Simulation summary

formula	space group	case	functional	force from third-order IFCs as % of that from second-order IFCs at classical thermal displacements	Γ_4ph as a percentage of Γ_total for heat-carrying phonons	percentage of lattice thermal conductivity from wave-like tunnelling
KBiO2	C2/c	at 300 K	r2SCAN	20	10	8
Ba₂CaWO₆	I4/m, tetragonal	T/K = 300	r2SCAN	15	27	23
Sb₂S₃	P2₁/c, monoclinic	T/K = 300	r²SCAN+rVV10	18	10	7
PtAg₃	Pm3̄m, cubic	T/K = 300	r2SCAN	21	12	5